Computed values

| compound | symmetry | system | functional | remark | result |
|---|---|---|---|---|---|
| reaction 3 HfCpCl3(g) + 11/2 (CH3)2NNH2(g) → Hf3N4(s) + 3 CpH(g) + 11/2 CH3NCH2(g) + 3/2 H2(g) + 1/2 N2(g) + 9 HCl(g) + 1/2 NH3(g) | - | - | rev-vdW-DF2 | this method missed its lab check, putting depositions too far uphill | electronic reaction energy 7.34 eV; reaction free energy with each gas at 1 bar (200 °C) -2.14 eV; reaction free energy with each gas at 1 bar (300 °C) -3.71 eV; reaction free energy with each gas at 1 bar (400 °C) -5.29 eV |
| SiO2 (amorphous, ordinary density, from bond switching) | - | one HCl molecule, lowest-energy interstitial site of one cell, centre 3.18 Å from the nearest pristine host atom, shortest contact with the host H···O 1.93 Å, static configuration | r²SCAN+rVV10 | the glass is a bond-switching model | harmonic wavenumber of the guest with the glass held still (highest mode) 2730 cm-1; harmonic wavenumber of the guest with the glass held still (2nd highest mode) 440 cm-1; harmonic wavenumber of the guest with the glass held still (3rd highest mode) 370 cm-1; harmonic wavenumber of the guest with the glass held still (4th highest mode) 120 cm-1; harmonic wavenumber of the guest with the glass held still (5th highest mode) 60 cm-1; harmonic wavenumber of the guest with the glass held still (6th highest mode) 40 cm-1 |
| SiO2/Si0.75Ge0.25(001) system with the in-plane lattice parameter fixed to that of Si | - | Si atom (bonded to 1 O at 1.64 Å, 2 Si at 2.33 to 2.35 Å and 1 Ge at 2.39 Å; bonded to the added O; 1.0 Å into the Si0.75Ge0.25 from the interface) at a Si dangling bond (backed by two Si and one Ge, a model of the Pb1 centre) with added OH (charge 0; 0.2 Å into the amorphous SiO2 from the interface) in a stack | PBEsol ΔSCF on HSE06 geometries | atoms' shifts narrowly missed their lab check; one small model of the interface; the alloy is an ordered stand-in; the frozen core made Si's shifts 12% too large in test molecules | core-level Si 2p binding-energy shift (relative to the same atom without the defect) 0.63 eV; initial-state part of the Si 2p shift (relative to the same atom without the defect) 0.54 eV; final-state (screening) part of the Si 2p shift (relative to the same atom without the defect) 0.09 eV |
| La atom inserted into amorphous Ru70Ta30 | - | largest-void insertion with ionic relaxation, mean of the per-site values | r2SCAN | this method missed its lab check; a learned potential made the glass; single hops understate the barrier to diffusion | barrier of the easiest single hop 2.38 eV |
| ZnTe (F-43m) with 6.25% of the Te atoms replaced by I (1.1×10²¹ cm⁻³) | - | neutral dopants in a periodic supercell, lattice constants fixed at the undoped r2SCAN+rVV10 values, without SOC | TASK on r²SCAN geometries | the same calculation in HSE06 missed its lab check; the sampled k-points may miss some valleys | Fermi level above the valence band edge 3.223 eV; rise of the absorption edge 0.696 eV; optical effective mass of the electrons 0.314 m_e; unscreened plasma energy 2.21 eV |
| ligand redistribution Al(CH3)2Cl(g) + SnCl4(g) → Al(CH3)Cl2(g) + Sn(CH3)Cl3(g) | - | - | CCSD(T)//ωB97X-D3(BJ) | not checked against measurements | reaction enthalpy at 298 K -92.3 kJ/mol |
| amorphous indium gallium oxide with an atomic In:Ga ratio of 1:5 | - | Ga atom (bonded to 4 O; 2.87 Å from the defect) at an O vacancy holding one H (charge +1; as H on metal; the missing O was bonded to 1 In and 2 Ga; nearest metals Ga at 1.6 Å, In at 2.3 Å, Ga at 2.7 Å, Ga at 2.9 Å and Ga at 3.2 Å) | r2SCAN | such values missed their lab check; a learned potential made the glass; includes a lasting rearrangement of the glass | quadrupole coupling C_Q of ⁷¹Ga 25.6 MHz; field-gradient asymmetry η 0.68 |
| InSb (F-43m) with Te on 6.25% of the Sb sites (9.0×10²⁰ cm⁻³) | - | periodic array of neutral dopants, at the undoped r2SCAN+rVV10 lattice, no spin-orbit coupling | r2SCAN | the same calculation in HSE06 missed its lab check | calculated change in the band gap (undoped host with as many electrons in jellium) -0.004 eV |
| the reaction 5 TaI5(g) + 6 NH3(g) → Ta5N6(s) + 9 H2(g) + 25/2 I2(g) | - | - | RPBE//rev-vdW-DF2 | this method missed its lab check, putting depositions too far uphill | electronic reaction energy 11.29 eV; reaction free energy with each gas at 1 bar (200 °C) 3.98 eV; reaction free energy with each gas at 1 bar (300 °C) 2.90 eV; reaction free energy with each gas at 1 bar (400 °C) 1.82 eV |
| IrCp(CO)2 adsorbed on Ir(211) precovered with 7.7 CO per nm² | - | slab cell with a surface area of 1.82 nm² | rev-vdW-DF2 | an adsorbate's ring lies on the surface, and has nearly left its metal; an adsorbed state may be short-lived | net Bader charge on the adsorbate -0.05 e; work function change on adsorption -0.31 eV; highest harmonic wavenumber of the adsorbate 3114 cm-1 |
| SiH2Cl2 adsorbed on Si-terminated MnP-type RhSi(011) (axes b < a < c) precovered with 4.4 CH2CHCH2 per nm² | - | slab cell with a surface area of 1.58 nm² | RPBE//rev-vdW-DF2 | the same calculation in rev-vdW-DF2 missed its lab check on clean surfaces; an adsorbed state may be short-lived | change in adsorption energy from the clean surface (positive if weaker) -0.05 eV |
| the gas-phase oxidative addition RhCl(PF3) + H2S → RhH(SH)Cl(PF3) | - | - | CCSD(T)//ωB97X-D3(BJ) | the same calculation in ωB97M-V missed its lab check on activation energies; part of the path wasn't followed, so the barrier may be higher; its basis overbinds saddles with such heavy atoms, so the barrier is probably too low | transition-state enthalpy at 298 K (relative to the separated reactants, singlet path) -117.0 kJ/mol |
| MgO | Fm-3m | Ga on Mg's site next to N on O's site, charge 0, atom: Ga with 1 N at 1.92 Å and 5 O at 2.10 to 2.11 Å, part of the defect | r²SCAN ΔSCF | such values missed their lab check, which had only other elements | core-level Ga 2p binding-energy shift (relative to Ga on Mg's site at charge +1) -0.91 eV; initial-state part of the Ga 2p shift (relative to Ga on Mg's site at charge +1) -0.75 eV; final-state (screening) part of the Ga 2p shift (relative to Ga on Mg's site at charge +1) -0.16 eV |
| O vacancy near the interface of SiO2 on both polar faces of 4H-SiC | - | interface 2, 4H-SiC C face (C face = (000-1)) against amorphous SiO2, 1.7 Å into the SiO2, site bonded to 2 Si, EF = EV(4H-SiC), O2 gas-phase molecules | HSE06 | one site in one model; involves a charge that breaks a bond of the interface's own; not checked against measurements | formation energy (charge -1) 8.34 eV; formation energy (charge -2) 11.73 eV |
| diamond-cubic germanium | - | defect pair of substitutional bismuth and substitutional carbon, total spin moment of 0 μB in the +1 charge state and 1 μB in the 0 charge state | r2SCAN | such barriers missed their lab check, and real ones can be far lower | classical capture barrier from the configuration-coordinate curves (hole capture at charge 0) 0.00 eV |
| Si-O bond-breaking step in wet etching of low-k SiCOH (modeled by the Si(CH3)2(OH)-OSiH3 cluster) by aqueous H2F3⁻ | - | extra explicit waters: 3, etchant: 1 M, mechanism: associative | ωB97M-V/C-PCM//B3LYP-D4 | this method missed its lab check; the change with temperature is unreliable | log10 of the Eyring rate per bond in s⁻¹ (80 °C, 1 mol/L of etchant) -0.4 |
| Si(100)-(2×1), with one OH and one H on each dimer, and every OH on the same side of the row | - | C atom (bonded to 3 H and N; one of 6 alike) of intact adsorbed Al(NMe2)3, coverage 0.85 per nm² | r²SCAN ΔSCF on r²SCAN+rVV10 geometries | not checked against measurements; the surface is metastable, as it has a lower form; at best metastable, as a reacted form is lower | core-level C 1s binding-energy shift (relative to C bonded to 3 H and N in gaseous Al(NMe2)3) -1.29 eV; initial-state part of the C 1s shift (relative to C bonded to 3 H and N in gaseous Al(NMe2)3) -0.34 eV; final-state (screening) part of the C 1s shift (relative to C bonded to 3 H and N in gaseous Al(NMe2)3) -0.95 eV |
| silicon dangling bond with two O back-bonds and one Si back-bond near the SiO2/Si(111) interface | - | 1.4 Å into the amorphous SiO2 from interface 1, total charge 0, reaction: Si• + HCl → Si-Cl + H | HISS | one path at one site in one model; the released atom ends up bonded, not free; an end point may not be fully relaxed; not checked against measurements | energy of the final state relative to the neutral dangling bond alone and HCl in the gas -0.80 eV |
| gold (100) surface, bare before adsorption, with 3.0 × 10¹⁴ Cl atoms/cm² adsorbed | - | removal of one surface atom as AuCl(g), 1.34 nm² slab cell | rev-vdW-DF2//r²SCAN+rVV10 | not checked against measurements; an upper bound | removal energy (at the easiest site found, with any ligands taken from the surface) 3.32 eV |
| otherwise clean GaP(001)-2×4, mixed-dimer model | - | reaction AsH2C(CH3)3(g) + CH3* → AsHC(CH3)3* + CH4(g) (exchange with a surface group; the molecule's H atom bonds to the surface group's C atom, and the rest of the molecule stays on the surface) at a surface Ga atom, with H bonded to a neighboring P, cell area 2.36 nm² | r²SCAN+rVV10 | not checked against measurements | adsorption energy before reaction (negative if bound) -1.02 eV; reaction energy (from the separated reactants to the separated products) -1.25 eV; reaction energy (from the separated reactants to the adsorbed products, before desorption) -1.40 eV; desorption energy of the gaseous product 0.15 eV |
| β-Si3N4(0001) with 6.0 OH and 6.0 NH per nm² | - | C atom (in C12H33HfN4; bonded to 3 H and C; one of 4 alike) of reacted Hf(NEtMe)4 (turned into C12H33HfN4 (with H from the slab, on O)), coverage 0.67 per nm² | HSE06 ΔSCF on r²SCAN+rVV10 geometries | not checked against measurements; the surface is metastable, as it has a lower form; other products may be lower | core-level C 1s binding-energy shift (relative to C bonded to 3 H and C in gaseous Hf(NEtMe)4) 0.31 eV |
| α-Al2O3 with a hydroxylated (0001) facet carrying terminal OH at 5.1 nm⁻² and bridged OH at 5.1 nm⁻² | - | C atom (bonded to 2 H, O and C) of intact adsorbed EtOH, 0.73 nm⁻² coverage | PBEsol ΔSCF on r²SCAN+rVV10 geometries | not checked against measurements; a bond of the surface opens | core-level C 1s binding-energy shift (relative to C bonded to 2 H, O and C in gaseous EtOH) 0.81 eV |
| monoclinic HfO2 | P21/c | Br on O's site, charge -1, on the O site with 3 Hf at 2.04 to 2.14 Å, atom: O with 3 Hf at 2.01 to 2.20 Å and 1 Br at 2.60 Å, 2.6 Å from the defect | r²SCAN ΔSCF | such values missed their lab check | core-level O 1s binding-energy shift (relative to the same site in the perfect crystal) -0.62 eV; core-level O 1s binding-energy shift (relative to the mean over O's sites in the perfect crystal) -0.86 eV; initial-state part of the O 1s shift (relative to the same site in the perfect crystal) -0.39 eV; final-state (screening) part of the O 1s shift (relative to the same site in the perfect crystal) -0.23 eV |
| zinc-blende InP | F-43m | N on P's site next to interstitial H, charge 0, spin 1/2, about C3v symmetry, nucleus: P with 4 In at 2.56 to 2.59 Å, 4.92 Å from the atom with the most spin, mean of 6 alike | r²SCAN on HSE06 geometries | - | net spin on the atom (in its Voronoi cell) 0.006 electrons |
| interstitial hydrogen in amorphous InGaZnO4 | - | 168-atom model no. 8, EF = E_CBM, chemical potential from ½H2 | DD-PBE0 | a learned potential made the glass; not checked against measurements | formation energy at the most stable site (charge -1, counting only the hydride at -1) 0.36 eV |
| 4H-silicon carbide | - | defect pair of substitutional phosphorus on the silicon site and a vacancy on the silicon sublattice, 4H polytype, charge -1, Cs symmetry, atom: the defect's P, with 4 C as neighbours | r2SCAN | - | on-site force constant (stiffest axis, with all other atoms held) 38.9 eV/Å²; on-site force constant (middle axis, with all other atoms held) 29.0 eV/Å²; on-site force constant (softest axis, with all other atoms held) 25.1 eV/Å² |
| amorphous SiO2 with one OH group per six Si atoms (Si36O75H6 model) | - | reaction Si-OH + CH3OH → Si-OCH3 + H2O of one molecule with one Si-OH bond, at one 1.61 Å bond picked as typical, with the attacked Si bonded to 4 O, and the leaving O to 1 H and 1 Si at an angle of 123° to the bond, with the molecule beside it, before it reacts | r²SCAN+rVV10 | the glass is a bond-switching model; other bonds change too | Bader charge of the attacked Si 3.26 e; Bader charge of the leaving O -1.46 e; Bader charge of the molecule's O -1.28 e; Bader charge of the transferred H 0.68 e |
| aqueous conversion of [Ce(C3H6NO2)(H2O)7]²⁺ (capped square antiprismatic, doublet, ligand bound by 1 amine N and 1 carboxyl O) to [Ce(C3H6NO2)(H2O)8]²⁺ (tricapped trigonal prismatic, doublet, ligand bound by 1 carboxyl O) | - | balanced by liquid water; ligand, in any protonation state: L-alaninate | PBE0-D3(BJ)/SMD//B3LYP-D4 with no outer waters | not checked against measurements | standard Gibbs energy change at 25 °C 18.6 kJ/mol |
| WSi2 | I4/mmm | Si on W's site paired with one W vacancy | PBEsol | not checked against measurements; may not be converged with the cell's size | binding energy (positive if they attract) (W vacancy and Si on W's site) 0.38 eV |
| amorphous In2O3 | - | O atom (bonded to 3 In; 3.42 Å from the defect) at interstitial H (charge +1; as a hydroxyl; nearest metals In at 2.6 Å, In at 2.7 Å, In at 2.8 Å, In at 2.9 Å and In at 2.9 Å) | r2SCAN | such values missed their lab check; a learned potential made the glass | quadrupole coupling C_Q of ¹⁷O 6.21 MHz; field-gradient asymmetry η 0.19 |
| AlN (10-10) facet with one Al–NH2 bond per top Al and one N–H bond per top N | - | reaction N-H* + Si2Cl6 → N-Si(SiCl3)Cl2* + HCl (first ligand exchange; SiCl3 = trichlorosilyl), A_cell = 0.93 nm² | HSE06-D3(BJ)//r²SCAN+rVV10 | not checked against measurements | adsorption energy before reaction (negative if bound) -1.69 eV; reaction energy (from the separated reactants to the separated products) -0.59 eV; reaction energy (from the separated reactants to the separated products, at the best site found) -0.86 eV; reaction energy (from the separated reactants to the adsorbed products, before desorption) -2.20 eV; desorption energy of the gaseous product 1.61 eV |
| gas-phase reaction Ga(C2H5)2(CH3O) + CH3OH → Ga(C2H5)(CH3O)2 + C2H6 | - | - | r²SCAN-D4//ωB97X-D3(BJ) | - | reaction enthalpy at 298 K -83.3 kJ/mol |